Calculated properties

1. ZB GaAs, tantalum atom occupying a gallium lattice site (TaGa), defect charge 0, spin quantum number 1, point symmetry close to -43m (Td): r²SCAN on HSE06 geometries spin population summed over all As atoms 0.23 electrons, spin population summed over all Ga atoms 0.31 electrons, spin population summed over all Ta atoms 1.46 electrons